formula	space group	method	formation enthalpy [eV atom⁻¹]
tetragonal MgBeS₂	I-42d, #122	r2SCAN+rVV10	-1.4